DFT results

formula  symmetry  system  theory  remark  result
tetragonal CoSbO₄  I-4m2, No. 119  -  GGA-PBEsol  doubtful  magnetic moment 0.17 μB per atom
A15 V₃Au  Pm-3n, No. 223  -  GGA-PBEsol  -  formation energy from the elements -0.09 eV per atom
monoclinic Cu₂WS₂Se₂  P2, No. 3  uniaxial strain ∥ [010]: +1.5%  rev-vdW-DF2  -  volume 22.9 Å³/atom
HfS₂  -  sheet  GGA-PBE  -  calculated E_gap 1.31 eV